| Crystal | Space group | Case | Method | Remark | Result |
|---|---|---|---|---|---|
| orthorhombic ZnGeN2 | Pna21 | - | PBE+D3 | - | directional harmonic mean hole mass ⟨1/mh*⟩⁻¹ 0.449 m_0 |
| Pb3SnTi2O9 | Cm | - | DFT (PBEsol) | - | directional harmonic mean hole mass ⟨1/mh*⟩⁻¹ 0.605 m_0 |
| ordered Sn₀.₂₅Si₀.₇₅O₂ | No. 12 | (100) plane strained biaxially by +1%, remaining dimensions unchanged | WC | - | directional harmonic mean hole mass ⟨1/mh*⟩⁻¹ 1.365 m_0; total energy per atom referenced to zero strain 3.563 meV/atom; direction-averaged in-plane stress σip (positive for tension) 6.242 GPa |
| GeSi₅ | No. 156 | (0001) plane strained biaxially by +2%, remaining dimensions unchanged | GFN1-xTB (tight binding) | - | directional harmonic mean hole mass ⟨1/mh*⟩⁻¹ 0.342 m_0; total energy per atom referenced to zero strain 10.26 meV/atom; direction-averaged in-plane stress σip (positive for tension) 3.442 GPa |
| ordered Sn₀.₁₂₅Ge₀.₈₇₅S₀.₁₂₅Se₀.₈₇₅ | No. 6 | ε_[001] = +1.5%, uniaxial | r2SCAN meta-GGA | - | directional harmonic mean hole mass ⟨1/mh*⟩⁻¹ 0.408 m_0 |
| rock-salt RbBr | No. 225 | at p = 1 GPa | PBE+SOC | - | directional harmonic mean hole mass ⟨1/mh*⟩⁻¹ 1.318 m_0 |
| LaScAl₂O₆ | No. 121 | - | DFT (PBE) | - | directional harmonic mean hole mass ⟨1/mh*⟩⁻¹ 1.076 m_0 |
| MgZn₆O₇ | No. 44 | (001) plane strained biaxially by +3%, remaining dimensions unchanged | r2SCAN+D4 | - | directional harmonic mean hole mass ⟨1/mh*⟩⁻¹ 0.627 m_0 |
| SnSi4C5 | R3m | +0.75% biaxial strain in the (10-10) plane | DFT (PBEsol) | - | directional harmonic mean hole mass ⟨1/mh*⟩⁻¹ 0.593 m_0; total energy per atom referenced to zero strain 1.868 meV/atom; direction-averaged in-plane stress σip (positive for tension) 3.544 GPa |
| Sc6InN7 | R-3m | - | DFT (PBE) | doubtful: the gap is so narrow that the bands may be inverted | directional harmonic mean hole mass ⟨1/mh*⟩⁻¹ 0.392 m_0 |
| ordered BaZr₀.₅Ti₀.₅O₃ | No. 123 | (001) plane strained biaxially by +3%, remaining dimensions unchanged | DFT (PBEsol) | doubtful | directional harmonic mean hole mass ⟨1/mh*⟩⁻¹ 1.248 m_0; total energy per atom referenced to zero strain 27.59 meV/atom |
| Cs3ClBr2 | P-6m2 | - | r2SCAN meta-GGA | doubtful | directional harmonic mean hole mass ⟨1/mh*⟩⁻¹ 2.909 m_0 |
| α-GaPO4 | P3121 | -1.5% uniaxial strain along [11-20] | DFT (PBE) | doubtful | directional harmonic mean hole mass ⟨1/mh*⟩⁻¹ 7.274 m_0 |
| ordered W₀.₅Mo₀.₅S₁.₇₅Se₀.₂₅ | No. 6 | (001) plane strained biaxially by -2.4%, remaining dimensions unchanged | vdW-DF2 | - | directional harmonic mean hole mass ⟨1/mh*⟩⁻¹ 0.873 m_0 |
| Ga₃YN₄ | No. 38 | - | DFT (PBEsol) | - | directional harmonic mean hole mass ⟨1/mh*⟩⁻¹ 1.317 m_0 |
| HfNbNO₃ | No. 4 | -1.5% (001) biaxial strain | DFT (PBEsol) | - | directional harmonic mean hole mass ⟨1/mh*⟩⁻¹ 1.553 m_0; total energy per atom referenced to zero strain 7.646 meV/atom; direction-averaged in-plane stress σip (positive for tension) -7.269 GPa |